At the HSE12 level, a neutral W-on-Ti antisite in Ti2WIn [P4/mmm] (32-atom cell) shows an electronic density of states near the Fermi level (within about 0.4 eV) of 0.385 states/eV per atom.